We ran HISS on a regular Si atom (as a self-trapping site) near the interface of HfO2/SiO2 on Si(110) (0.9 Å into the amorphous SiO2 from interface 2, the first interface of SiO2 with HfO2, at a site bonded to 4 O, Fermi level at the VBM of Si) (remark: one site in one model; not checked against measurements) and found that its formation energy referenced to the neutral as-built site, charge state 0 is 0.00 eV.